Simulation summary

* CoV₃ in Pm3̄n, same cell size and shape as V₃Ir: LDA (VWN) net magnetic moment 0.00 μB/atom
* AlNi₂Hf in Fm3̄m, same cell size and shape as HfPd₂Al: TPSS net magnetic moment 0.00 μB/atom
* titanium dichloride (TiCl₂) in Fm3̄m: HSE06 net magnetic moment 0.67 μB/atom
* CuTi in Pmma: PBEsol net magnetic moment 0.07 μB/atom
* Ti₂WTa in F4̄3m, same cell size and shape as TaWMo₂: r2SCAN net magnetic moment 0.51 μB/atom
* NiPd in I41/amd, on the lattice of NiCu: PBEsol net magnetic moment 0.50 μB/atom
* vanadium monoselenide (VSe) in P6₃/mmc, same cell size and shape as NiSe: r2SCAN net magnetic moment 1.11 μB/atom
* SnCo in Pm3̄m, same cell size and shape as CoGa: LDA net magnetic moment 0.00 μB/atom
* cubic cobalt diselenide, same cell size and shape as RuSe₂: PBEsol net magnetic moment 0.29 μB/atom
* Ti₃Co in P4/mmm: WC net magnetic moment 0.08 μB/atom
* Al₅MoAgTi in P4/mmm: PBEsol net magnetic moment 0.08 μB/atom
* SnNi₂Hf in Fm3̄m, same cell size and shape as TiNi₂Sn: PBEsol net magnetic moment 0.00 μB/atom
* A15 V₃Ge, same cell size and shape as V₃Si: WC net magnetic moment 0.00 μB/atom
* BiNiSc in F4̄3m, same cell size and shape as YNiBi: HSE06 net magnetic moment 0.00 μB/atom
* Ba2RuTaO6 in Fm-3m: PBEsol net magnetic moment 0.10 μB/atom
* CuNa₂O₂ in I4/mmm: PBE net magnetic moment 0.20 μB/atom
* VCl2 in Fm-3m: r2SCAN net magnetic moment 1.00 μB/atom
* Ir₂AgNi in P4/mmm, same cell size and shape as NiAgCu₂: PBEsol net magnetic moment 0.00 μB/atom
* CoNiGe2 in P4/mmm: PBEsol net magnetic moment 0.11 μB/atom
* GaNi₂Ti in Fm3̄m, same cell size and shape as TiNi₂Sn: PBEsol net magnetic moment 0.00 μB/atom
* HfTiSi in F-43m: r2SCAN (remark: doubtful: the run may have ended in a false, metastable or unconverged electronic or spin state) net magnetic moment 0.00 μB/atom
* titanium difluoride (TiF₂) in Fm3̄m: PW91 net magnetic moment 0.67 μB/atom
* Zr₂VCN₂ in I4mm, same cell size and shape as HfZr₂CN₂: PBEsol net magnetic moment 0.20 μB/atom
* VHfCSi in P4/mmm, same cell size and shape as HfZrCSi: PBEsol net magnetic moment 0.13 μB/atom
* titanium dibromide (TiBr₂) in Fm3̄m: HSE06+D3(BJ) net magnetic moment 0.67 μB/atom
* vanadium(II) fluoride (VF₂) in Fm3̄m: PBE net magnetic moment 1.00 μB/atom
* VZr in Pm3̄m: LDA net magnetic moment 0.46 μB/atom
* WCo2Ag in P4/mmm, on the lattice of TaCo2Ag: PBEsol net magnetic moment 0.00 μB/atom
* NiAg in P3̄m1, same cell size and shape as RuNi: PBEsol (remark: doubtful) net magnetic moment 0.23 μB/atom
* NiTiGe in F4̄3m, same cell size and shape as TiNiSn: PBE net magnetic moment 0.00 μB/atom
* Cu₂RuNi in I4/mmm, same cell size and shape as NiAgCu₂: PW91 net magnetic moment 0.48 μB/atom
* Ni₃O in P6₃22: PBE net magnetic moment 0.62 μB/atom